| Compound | Space group | Case | Functional | Remark | Result |
|---|---|---|---|---|---|
| rhombohedral Al1 Bi1 O6 Sc2 | R3 | - | DFT-PBE | - | atomic volume 12 Å3/atom |
| cubic titanium monosilicide (TiSi) | Fm-3m | (110)-oriented surface, 7.1 Å thick | DFT-PBE | doubtful: it includes the strain energy of another functional's geometry | surface energy 2.0 J m⁻² |
| B1 lanthanum antimonide | - | (110)-oriented surface, 9.1 Å thick | DFT-PBE | doubtful | D(E) averaged from about 0.2 eV below to about 0.2 eV above EF 0.197 states/eV per atom |
| tetragonal O4 Sn1 Ti1 | I-4m2 | - | DFT-PBE | - | ΘD (elastic) 435.3 K |
| trigonal Al1 As1 In1 P1 | P3m1 | - | HSE06@PBE | - | calculated minimum vertical band gap 1.940 eV |
| HfTiO4 | P21 | (001) surface, 10.2 Å film | DFT-PBEsol | - | VBM depth below vacuum 4.2 eV |
| rhombohedral ordered MgS0.8Se0.2 | R3m | - | DFT-r2SCAN | - | calculated minimum vertical band gap 3.401 eV |
| orthorhombic Sc1 Si4 V1 | F222 | (110)-oriented surface, 4.2 Å thick | DFT-PBE | - | work function Φ 4.0 eV |
| LiRh2Si2 | P4/mbm | Sb substituting for Si, 1 in 12 | PET-OMAD-S (machine-learned potential) | - | substitutional energy 1.9 eV |
| monoclinic ordered Sn0.5Ge0.5Se2 | C2/m | - | r2SCAN+rVV10 | - | calculated bandgap energy 0.2 eV |
| FeB-type hafnium monosilicide | - | (100)-oriented surface, 10.2 Å thick | DFT-PBE | doubtful: it includes the strain energy of another functional's geometry | surface energy 2.5 J m⁻² |
| monoclinic In1 Sc1 Te3 | Cm | - | PBE+D3(BJ) | - | unit cell dimension a 7.208 Å; unit-cell parameter b 4.169 Å; lattice parameter c 10.23 Å; theoretical density 6.043 g cm⁻³; mean NN distance 2.876 Å; β (conventional cell) 104.2 deg |